First-principles data

1. low-density amorphous InGaZnO4 (4.75 g/cm³), Zn atom (bonded to 4 O; 3.13 Å from the defect) at an O vacancy (charge +2; the missing O was bonded to 2 In and 1 Ga; nearest metals Ga at 1.7 Å, In at 2.5 Å, In at 2.7 Å, Zn at 3.1 Å and In at 3.4 Å): r²SCAN (remark: such values missed their lab check; a learned potential made the glass) quadrupole coupling C_Q of ⁶⁷Zn 22.3 MHz, field-gradient asymmetry η 0.41